Calculated properties

Task: estimate the SCAN result for CaInZnSi2 (No. 119) (remark: doubtful: it includes the strain energy of another functional's geometry).
Answer: ΔHf -0.10 eV/atom

Q: What does r2SCAN meta-GGA give for Cr2Pd3Pt3 (No. 69) (in the ferromagnetic phase)?
A: The total magnetic moment per atom is 0.73 μ_B/atom.

Task: estimate the HSEsol result for Mg4ZnHgAs4 (P3m1) (-4.5% uniaxial strain along [0001]).
Answer: calculated lowest direct bandgap 0.718 eV and median of the optical transition energies 3.725 eV

Task: estimate the SG4 result for AgPd7Al8 (No. 8).
Answer: electronic density of states near the Fermi level (within about 0.4 eV) 0.376 states/eV per atom

Task: estimate the BLYP+D3 result for In4Al3P5As2 (No. 160).
Answer: harmonic mean of the directional hole effective masses 0.263 m₀

Task: estimate the GGA-PBEsol result for U3Si2C2 (No. 139).
Answer: ΔHf -0.23 eV/atom

Q: What does LC-ωPBE give for Cu2SiSe3 (No. 9) (biaxially strained by +4.5% in the (100) plane, cell otherwise fixed)?
A: The absorption edge at α = 10 μm⁻¹ is 5.966 eV, the reflectance R at λ = 589 nm is 15.34 %, the real part of the complex refractive index at 589 nm is 2.288, the extinction coefficient κ (λ = 589 nm) is 0.000, the real part of the complex refractive index at 193 nm is 3.263 and the extinction coefficient κ (λ = 193 nm) is 0.896.

Q: What does PET-OMat-S (machine-learned potential) give for CuCo2CrO4 (C2/m) (+2.4% biaxial strain in the (001) plane)?
A: The cell volume per atom is 10.8 Å³/atom.